DFT results

Formula, Method, Remark, "std. dev. over samples of the +1/-1 transition energy level, most stable site for each charge [eV]"
interstitial hydrogen in amorphous SnO2, HSE06 (relaxed in HSE06), "a learned potential made the glass; not checked against measurements; the RPA puts such levels lower in energy; some of its traps are shallow in r2SCAN, and may ionise in a larger cell", 0.14